DFT results

[r²SCAN] MnW (space group Cmm2), (010)-oriented surface, 4.2 Å thick film: calculated energy band gap = 0.00 eV